With HSE06-D3(BJ)//r2SCAN+rVV10, we obtain for the reaction [C4H12NSi]* + Mo(CO)6 → [C4H12NSi]Mo(CO)5* + CO at a full inhibitor layer of bis(dimethylamino)dimethylsilane (bound by SiMe2(NMe2)2 + H* → SiC4H12N* + C2H7N; 1.8 per nm²) on amorphous Al2O3 surface bearing 7.2 OH groups per nm² (1.11 nm² cell) (remark: not checked against measurements; an unconfirmed saddle; one patch of a glass that a learned potential made; the slab has a lower form) an ETS − E(separated reactants) of 1.37 eV and an Ea from the adsorbed state of 1.95 eV.
Calculations on gaseous Os(CO)5 with PBE0-D3(BJ) yield an electric dipole moment of 0.00 D, a HOMO level of -7.21 eV, a theoretical frontier orbital energy gap of 5.57 eV, a zero-point correction of 110.6 kJ mol⁻¹, a standard molar entropy at 298 K of 440 J/(mol K) and a harmonic vibrational frequency of the most intense IR band of 2094 1/cm.
With DFT-r2SCAN, we obtain for Ti-doped Σ3 (112)[1-10] symmetric tilt grain boundary of fcc Rh (one solute atom per 0.71 nm²) (remark: this method missed its lab check) an impurity segregation energy from substitutional solution in bulk rhodium, energetically most favourable site (negative if bound) of 0.06 eV.
With transition-state theory on optB88-vdW//r2SCAN+rVV10 (no better than guessing on published processes), we obtain for the initial uptake of RuO4 after the inhibitor butanethiol (100 Pa; a full layer wherever it stays) on adsorbate-free TiN(100) versus a-Si3N4 with coverages of 4.3 NH2 nm⁻² and 4.3 NH nm⁻² (precursor at 10 Pa) (remark: r2SCAN+rVV10 missed its lab check on sticking probabilities; first steps on ideal surfaces, not a film's selectivity; one patch of a glass that a learned potential made; the limits are for a further step that takes 1 s or no time; the slab has a lower form; this approach missed its lab check on selectivity; uptake on TiN(100) is rough) a lower limit of lg(r_TiN(100)/r_Si3N4) at 350 °C of -2.6 and an upper limit of log10 of the uptake rate on TiN(100) over that on Si3N4 at 350 °C of -0.9.
With CCSD(T)//ωB97X-D3(BJ), we obtain for the reaction As(SH)3(g) + e⁻ → As(SH)2⁺(g) + SH(g) + 2e⁻ (remark: not checked against measurements) a thermochemical threshold Eth(0 K) of 9.85 eV.
With TASK on r2SCAN geometries, we obtain for the deformation-type intrinsic stacking fault (I2) on (0001) in hexagonal InN (space group P6_3mc) (under 3% compressive strain along the plane's normal, counting the work against that constant stress, repeated every 50 Å) (remark: not checked against measurements) a theoretical BGN of 0.079 eV, a VBM shift relative to the perfect crystal of 0.026 eV and a conduction band offset relative to the perfect crystal (positive upward) of -0.052 eV.
With PBE0-D3(BJ)//ωB97X-D3(BJ), we obtain for the FeI(CO)2 + CO dissociation channel of the isolated FeI(CO)3 molecule (remark: not checked against measurements; a ground state's spin is unsure) a 0 K bond dissociation energy of 0.91 eV.
With scalar-relativistic r2SCAN, we obtain for the Fe + Sr system (two neutral atoms in free space) (lowest electronic state found) an E(next) − E(lowest) for the electron configurations found at R = 2.4 Å of 0.28 eV.
With HSE06 + transition-state theory with a kT/h prefactor, we obtain for a dangling bond of Si3≡C• type near the Al2O3/4H-SiC(0001) interface (1.0 Å into the 4H-SiC from interface 2, the C face, (000-1), of 4H-SiC against Al2O3, total charge 0, reaction: C-H → bare C + H in a nearby bond) (remark: one path at one site in one model; the atom ends bonded to another, not bare; the bonds that change differ from those named; the products have a lower arrangement; this method missed its lab check) a base-10 logarithm of the reverse rate constant (s⁻¹) including zero-point energy at 125 °C of -3.4 and a base-10 logarithm of the reverse rate constant (s⁻¹) including zero-point energy at 400 °C of 3.5.
Calculations on isopropanol adsorbed on bare copper(111) (0.88 nm² cell, gas at 10 Pa) with transition-state theory on rev-vdW-DF2//r2SCAN+rVV10 (remark: this method missed its lab check on desorption) yield a log10 of the equilibrium site occupancy (fraction of sites) by the intact molecule at 250 °C, neglecting reactions of -7.6.
Calculations on a (001)-oriented TiO2/ZrO2 superlattice in the rutile structure (3 and 3 cation planes in turn, stress-free, space group Amm2, the ideal rutile cell's axes a ≤ b, single domain at 0 K and fixed strain) with DFT (LDA) (remark: the same calculation in r2SCAN+rVV10 missed its lab check; the cell is polar, so this may be a frozen ferroelectric's response; undoped rutile TiO2 comes out much too soft) yield a mean static dielectric constant ε0 of 110, an out-of-plane εs of 69.8, a static dielectric constant along a of 130, a b-axis static k value of 130 and a static relative permittivity along the c axis of 69.8.
Calculations on interstitial H near the interface of amorphous HfO2 on monolayer MoS2 (0.3 Å into the monolayer MoS2 from interface 1, bonded to 1 O at charge +1, bonded to 1 Hf at charge -1, Fermi level at the VBM of monolayer MoS2, against H2 molecules) with HSE06+D3(BJ) (remark: one site in one model; its depth differs with its charge; not checked against measurements) yield a formation energy of the defect with charge q = -1 of 2.82 eV.
With r2SCAN-D4//ωB97X-D3(BJ), we obtain for the removal of one oxygen atom from an isolated TaO2H molecule to leave Ta(O)H (remark: not checked against measurements; a ground state's spin is unsure) a 0 K bond dissociation energy of 7.30 eV.
Calculations on the reaction SiClI2* → SiClI* + I* on Si-terminated NbSi2(10-12) with r2SCAN+rVV10//rev-vdW-DF2 (remark: not checked against measurements) yield a ΔE_rxn (species adsorbed separately) of -0.64 eV.
With r2SCAN+rVV10, we obtain for the reaction Si-C + H2O → Si-OH + H-C of one molecule with one Si-C bond in amorphous Si36N22C28H54 (SiCN:H, [H] = 39 at.%) (at one 1.92 Å bond picked for a low transition state, with the attacked Si bonded to 2 N and 2 C, and the leaving C to 1 H and 3 Si at angles of 93°, 102° and 146° to the bond) (remark: not checked against measurements; the glass is a bond-switching model) an energy of the molecular precursor state relative to the gas-phase molecule plus the empty glass of -0.42 eV.
With transition-state theory on ωB97M-V//r2SCAN+rVV10, we obtain for the reaction O-H* + HfCl4 → O-HfCl3* + HCl (first ligand exchange) on hydroxylated cubic bixbyite In2O3(111) with 3.4 bridging OH groups per nm² (1.78 nm² cell) (remark: r2SCAN+rVV10 missed its lab check on barriers; the products lie above the transition state; the saddle may be that of another motion) a log10 k (s⁻¹) for barrier crossing from the adsorbed state, 100 °C of -5.1, a log10 k (s⁻¹) for barrier crossing from the adsorbed state, 200 °C of -1.1, a log10 k (s⁻¹) for barrier crossing from the adsorbed state, 300 °C of 1.5 and a log10 k (s⁻¹) for barrier crossing from the adsorbed state, 400 °C of 3.3.